First-principles data

TM run on Ti2PtPd [#65], neutral oxygen in an interstitial position (O_i), 32-atom host supercell finished: average DOS within approximately ±0.4 eV of the Fermi level = 1.036 states/eV per atom
r2SCAN run on Hf2Nb3C2N3 [C2/m] finished: mean atomic volume = 11.4 Å^3/atom
PET-OMat-S (machine-learned potential) run on ScGa5Al2N8 [#8], neutral nitrogen vacancy (VN) (site 4 of 8), 32-atom supercell, elemental reference states finished: defect formation enthalpy ΔHf = 3.64 eV
r2SCAN run on ZrCoGa [#189] finished: mean atomic volume = 15.3 Å^3/atom
PBEsol run on In7N2P3As2 [Cm], Sn substituting for As (site 1 of 2), 25% Sn (remark: doubtful) finished: total spin moment per cell = 0.230 μB, maximum local spin moment = 0.060 μB
PBEsol run on Pt2AuSn4 [#166] finished: C33 = 205.7 GPa, C44 = 25.15 GPa, Voigt-Reuss-Hill Poisson ratio ν_VRH = 0.378, polycrystalline longitudinal elastic wave velocity vl = 3.566 km/s, polycrystalline transverse sound velocity = 1.580 km/s, Debye characteristic temperature from elastic data = 190.2 K
PBEsol run on Ti5Ge2Si [Fmmm], neutral Si-on-Ge antisite, 32-atom cell finished: average DOS within approximately ±0.4 eV of the Fermi level = 1.040 states/eV per atom
rev-vdW-DF2 run on Sb2STe2 [#10] finished: average distance from S to its 3 nearest neighbors = 2.711 Å
r2SCAN run on Mg2PdO4 [#74], lithium at the magnesium position (LiMg) (6-fold site), 1 out of 16 finished: substitution energy E_sub = 3.74 eV
LDA run on tetragonal rutile SnO2 (101), 5.3 Å slab (remark: doubtful: it includes the strain energy of another functional's geometry) finished: specific surface energy = 1.78 J/m2
r2SCAN run on Ga6N2P3As [P3m1], neutral N vacancy (site 1 of 2), 36-atom cell, from the pure elements finished: defect formation enthalpy ΔHf = 1.50 eV
SevenNet-0 (machine-learned potential) run on SrB2PtO6 [#148] finished: shear modulus (VRH average) = 41.79 GPa, isotropic Young's modulus in the Voigt–Reuss–Hill (VRH) scheme = 110.8 GPa, C11 = 209.5 GPa, C12 = 85.81 GPa, C13 = 73.66 GPa, C33 = 115.2 GPa
rev-vdW-DF2 run on LaPtGe2 (001) [#63], 6.6 Å slab finished: electron work function = 3.86 eV
GAM run on TiRu5Si4 (101) [#123], 11.5 Å slab (remark: doubtful: it includes the strain energy of another functional's geometry) finished: specific surface energy = 3.44 J/m2
mBEEF run on La5Ga2 (001) [#15], 13.0 Å slab finished: calculated electronic band gap = 0.00 eV
PBEsol run on AuAsO4 [C2/c] (remark: doubtful: it relaxed to a cell whose proportions differ from the given one's by over 8%) finished: harmonic mean of the directional hole effective masses = 2.083 m_e, shear modulus (VRH average) = 12.82 GPa, isotropic Young's modulus in the Voigt–Reuss–Hill (VRH) scheme = 32.97 GPa, Voigt-Reuss-Hill Poisson ratio ν_VRH = 0.286, polycrystalline longitudinal elastic wave velocity vl = 2.690 km/s, polycrystalline transverse sound velocity = 1.474 km/s
r2SCAN run on SrCaCu2P2 [P-3m1], (11-20) surface, 6.0 Å film finished: electron affinity (EA) = 3.22 eV
HSE06 run on SrLaAgIn, (110) slab, thickness ≈ 8 Å, Ga substituted for the outermost In finished: electron work function = 2.97 eV
MACE-MPA-0 (machine-learned potential) run on Na2Li2IrO4 (001) [#12], 12.0 Å slab finished: specific surface energy = 0.35 J/m2
LDA run on Zr6CuAs2 (10-10) [#189], 12.8 Å slab (remark: doubtful: it includes the strain energy of another functional's geometry) finished: specific surface energy = 1.86 J/m2
HSE06 run on Cd6SnO8 [#225] finished: calculated electronic band gap = 1.41 eV
r2SCAN run on YFe2Ga2C [#123], lanthanum at the yttrium position (LaY), 1 out of 4 finished: a = 3.847 Å, lattice constant c = 5.559 Å, doped-site bond distance d_avg, averaged over the 18 nearest neighbours = 3.162 Å, ΔV/V (per-atom volumes) = 1.887 %
PET-OMat-S+D3(BJ) (machine-learned potential) run on AgAuGa2Se4 [#82] finished: E_form = -0.34 eV/atom
PET-OMAD-S (machine-learned potential) run on BaAl [#166], gallium at the aluminum position (GaAl), 1 out of 14 finished: substitution energy E_sub = -0.42 eV
MACE-MPA-0+D3(BJ) (machine-learned potential) run on InRhBr6 [#5], two-dimensional structure, number of layers: 2 finished: energy of cleavage = 0.21 J/m2
r2SCAN+SOC run on Sc3TaNb2C6 [C2/m], (010) surface, 14.3 Å film finished: electron work function = 3.69 eV
HSEsol run on tetragonal KMnF3 [#140], gallium at the manganese position (GaMn), 1 out of 8 (remark: doubtful) finished: calculated largest eigenvalue gap in the neighborhood of the Fermi level = 1.931 eV
PBEsol run on CaLaZnIn [F-43m], (110) surface, 8.0 Å film (remark: doubtful) finished: average DOS within approximately ±0.2 eV of the Fermi level = 0.631 states/eV per atom
r2SCAN run on BaIrO3 [#15] (remark: doubtful: it includes the strain energy of another functional's geometry) finished: E_form = -1.80 eV/atom
HISS run on TlCdBr3 (001) [#62], 15.2 Å slab finished: electron affinity (EA) = 3.24 eV
HSE06 run on double perovskite MgLa2GeO6, niobium at the lanthanum position (NbLa), 1 out of 8 finished: calculated largest eigenvalue gap in the neighborhood of the Fermi level = 3.157 eV, calculated E_LUMO − E_HOMO = 1.804 eV, total spin moment per cell = 2 μB, maximum local spin moment = 1.492 μB
HSE06 run on Ba3YHf2O9 [#164], potassium at the barium position (KBa) (site 1 of 2), K doping level: 16.7% (remark: doubtful: a missing or small moment may come from starting with too little spin, or none) finished: average DOS within approximately ±0.4 eV of the Fermi level = 0.552 states/eV per atom